DFT results

Cu2NiWO5 (P4/nmm); r²SCAN+U; volumetric mass density: 6.03 g cm⁻³; signed distance to the hull of all other phases (positive above): 294 meV per atom; total density of states (TDOS) at EF: 0.10 per eV per atom